| crystal | space group | theory | result |
|---|---|---|---|
| PRhF6 | R-3 | PBEsol+DMFT | max. long-lived d moment (PM state) 1.963 Bohr magnetons; largest unscreened (instantaneous) d-shell local moment 1.975 Bohr magnetons |
| Ni2 Sb1 Sn1 | P-6m2 | PBEsol+DMFT | max. long-lived d moment (PM state) 0.058 Bohr magnetons; largest unscreened (instantaneous) d-shell local moment 0.963 Bohr magnetons; mass enhancement factor 1.234 |